compound  space group  functional  remark  result  expt.
K2TiS3  #63  DFT-HSE06  -  calculated minimum direct band gap 2.05 eV  -
O-form P2O5  -  DFT-HSE06  -  calculated minimum direct band gap 7.68 eV; calculated density 2.56 g/cc; formation energy ΔE_cp relative to the most competing phases -224 meV atom⁻¹  density = 2.72 g/cm³ (O-form, orthorhombic)
CaGa2S4  #70  DFT-HSE06  -  calculated minimum direct band gap 3.97 eV  band gap = 4.2 eV (orthorhombic)
DyBiO3  #161  DFT-HSE06  4f levels left out  calculated minimum direct band gap 4.51 eV  -